Calculated properties

Ge(110), each top Ge atom capped by one H, after adsorption of 1.5 H nm⁻², 1.36 nm² supercell / r2SCAN+rVV10 (remark: a rebuilt layer, which a real surface needn't reach; from a provisional projection) / average back-bond ICOHP to Ge before surface modification (bonds that stay intact, surface Ge that receives 1 added H): -5.29 eV / ICOHP_avg,after of retained Ge–Ge back bonds for surface Ge coordinated by 1 added H: -5.32 eV
O-vacancy defect in low-density a-InGaZnO₄ (5.24 g cm⁻³), E_F = E_C, 29 sampled sites capable of trapping electrons / HSE06 (relaxed in HSE06) (remark: a learned potential made the glass; not checked against measurements) / percentage of sites with q = +2 as the lowest-energy charge state: 34 %
(11-20) 180° domain wall in R3c LiNbO₃, the Y wall / r2SCAN / wall thickness 2ξ for a tanh profile: 2.6 Å
adsorbate-free wurtzite-type ZnO(10-10), O atom (in C9H21O3Ti; bonded to C and Ti, and to Zn of the surface; one of 2 alike) of the adsorbed product of the step Ti(OiPr)4 → Ti(OiPr)3* + OiPr*, surface coverage 0.75 nm⁻² / r2SCAN ΔSCF on r2SCAN+rVV10 geometries (remark: its lab check passed, but had no case like this; the product may have lower forms) / O 1s core ionization energy (relative to the vacuum level of the surface with no adsorbate, calibrated using one experimental peak): 536.49 eV / oxygen 1s core-electron binding energy shift (ΔCEBE) from the same level in the substrate: 1.02 eV / initial-state contribution to the substrate-referenced oxygen 1s binding-energy shift: 0.54 eV / final-state (screening) contribution to the O 1s binding energy shift from the substrate line: 0.48 eV
the reaction MoHF4* + H* → MoF4* + H2* on Mo(110) / RPBE//rev-vdW-DF2 (remark: only an estimate, as no saddle converged; the top lies below the separated reactants or products) / activation energy relative to the separately adsorbed reactants: 0.50 eV
GaAlSb2 (P-4m2), interstitial O, an ordered alloy, in the growth that favours it most, with chemical potentials relative to the elements of -5.29 eV for O / r2SCAN+rVV10 with HSE06 band edges (remark: a lower state may be missing; not checked against measurements) / formation energy in the +2 charge state with the Fermi level at the valence band maximum: 3.85 eV / formation energy in the 0 charge state with the Fermi level at the valence band maximum: 3.23 eV / formation energy in the -1 charge state with the Fermi level at the valence band maximum: 4.42 eV / formation energy in the -2 charge state with the Fermi level at the valence band maximum: 4.72 eV / defect formation energy E^f for a mid-gap Fermi level: 3.23 eV
Si-Si bond of SiF₂-Si on an edge of an H-terminated ten-atom silicon cluster (a (100) surface model), oxidized by H₂O₂ in the presence of NH₃ in water, +3 explicit H2O, [preassociated etchant] = 1 M, stepwise oxidation / r2SCAN-D4/SMD//B3LYP-D4 (remark: this method missed its lab check; the change with temperature is unreliable) / log10 of the Eyring rate constant per bond (s⁻¹) at 80 °C and 1 M preassociated etchant: 6.6
interstitially incorporated Ti in amorphous Si₃N₄, +1 charge state, Fermi level at the middle of the gap, averaged over supercells using the most stable site in each / r2SCAN (remark: not checked against measurements; a learned potential made the glass; the guest binds to a flaw of the glass in some cells) / insertion energy relative to bulk Ti: -0.25 eV / solution energy referenced to the isolated Ti atom: -4.90 eV